DFT results

compound, symmetry, system, theory, remark, result, measured
Bi₂Ge₃Se₆, No. 160, -, r2SCAN+rVV10, -, formation energy from the elements -0.25 eV/atom, -
InPd₂(0 1 3) surface, No. 62, -, r2SCAN, -, O adsorption energy (r2SCAN) 1.06 eV, -
Pd₅SiTi, No. 123, -, r2SCAN+rVV10, -, elongation of the equilibrium crystal shape 1; ECS flatness 1.03; Wulff-averaged surface energy 2.042 J m-2; nanoparticle formation energy (size 5 nm) -0.458 eV/atom; Wadell sphericity of the Wulff polyhedron 0.95, -
Nb5C4, C2/m, -, r2SCAN, -, computed electronic band gap 0.00 eV, -
Mn₃Zn₁₁, No. 65, -, r2SCAN, -, E_surf for the lowest-energy termination of the most easily formed face 1.07 J m-2, -
AuCa₃, No. 62, -, r2SCAN, -, incompressibility 27 GPa, -
Rb₂Te₂, No. 189, -, HSE06, -, computed Eg (direct) 1.75 eV; computed energy gap including spin-orbit interaction 0.95 eV, -
CaZn11, I41/amd, -, r2SCAN, -, formation energy from the elements -0.20 eV/atom, -
O₉V₄Zn₂(1 0 2) surface, No. 2, -, r2SCAN+U+rVV10, -, γ_surf 1.40 J m-2, -
Hg8Zn3FeTe12, P1, -, r2SCAN+rVV10, -, site magnetic moment (max.) 3.31 μB; μ_0M_s 0.00 T; energetic preference for ferromagnetism over the lowest-lying alternative ordering -9 meV per magnetic atom, -
CaCd₁₁S₁₆Zn₄, No. 121, -, r2SCANh, -, computed energy gap including spin-orbit interaction 2.44 eV; theoretical density 4.42 g/cm³; formation energy with respect to competing phases 40 meV/atom, -
CaNS₂Y₂, No. 164, -, r2SCAN, -, incompressibility 101 GPa, -
BaBiPd, No. 62, -, PBEsol, -, volume 27.5 Å3/atom, -
ordered HgTe₀.₂₅Se₀.₇₅, No. 25, -, HSE06+D3, -, theoretical density 8.22 g/cm³; formation energy with respect to competing phases 8 meV/atom, -
CSnTi₃(0 1 0) surface, No. 63, -, r2SCAN, -, γ_surf 1.73 J m-2, -
MgO, Fm-3m, -, an optimally tuned hybrid, -, computed electronic band gap 8.12 eV, "band gap 7.7 eV (direct, optical)"
Mg2C3, Pnnm, interstitial H, "the study of a defect (r2SCAN, against HSE06's band edges, with one trapped carrier's self-interaction removed)", -, ΔEf of the defect at midgap under optimal growth conditions for its formation 1.53 eV, -
La3Ni4P4O2, I4/mmm, "(001) surface, no spin", r2SCAN, perhaps lowered by a distortion, γ_surf 1.34 J m-2, -
monoclinic aluminum niobate, -, aluminum-site titanium, "r2SCAN, against HSE06's band edges", -, donor level below the CBM 1.00 eV; acceptor level above the VBM 4.88 eV; deepest defect level measured from the nearest band edge 1.00 eV, -
Cu₇Zn₁₆Zr₆(3 3 1) surface, No. 225, -, PBEsol, -, γ_surf 1.79 J m-2, -
GaInTe(1 0 1) surface, No. 109, another cut of the same face, r2SCAN, -, γ_surf 0.46 J m-2, -
Bi₂O₆S(1 1 1) surface, No. 14, -, r2SCAN, perhaps lowered by a distortion, γ_surf 0.29 J m-2, -
ErMnSi(1 0 2) surface, No. 62, -, r2SCAN, -, γ_surf 1.57 J m-2, -
Bi₂Ca₃O(0 1 1) surface, No. 55, -, r2SCAN, -, γ_surf 0.55 J m-2, -
As₈Te₃, No. 166, -, r2SCAN+rVV10, -, net magnetic moment μ 0.00 μB/atom, -
Mo₄Nb₃Ti₂(1 0 7) surface, No. 139, -, r2SCAN, -, γ_surf 2.51 J m-2, -
Ca₂N₂Zr, No. 164, -, r2SCAN+rVV10, -, formation energy from the elements -1.41 eV/atom, -
CaCd₂SSe₂(1 0 0) surface, No. 36, -, r2SCAN+rVV10, -, ionization potential 6.68 eV, -
dinickel germanide(112̄0) surface, No. 194, -, r2SCAN, -, O adsorption energy (r2SCAN) 0.32 eV; N adsorption energy (r2SCAN) 0.48 eV; r²SCAN adsorption energy difference ΔE_N* − ΔE_O* 0.165 eV, -
Pd₆S, No. 163, -, r2SCAN, -, formation energy from the elements -0.15 eV/atom, -
AuGa₁₅Ir₂₄La₈, No. 35, -, r2SCAN, -, volume 17.8 Å3/atom, -
Ag₂HfO₆Te, No. 146, tellurium-site arsenic, "the study of a defect (r2SCAN, against HSE06's band edges, with one trapped carrier's self-interaction removed)", -, ΔEf of the defect at midgap under optimal growth conditions for its formation 1.68 eV, -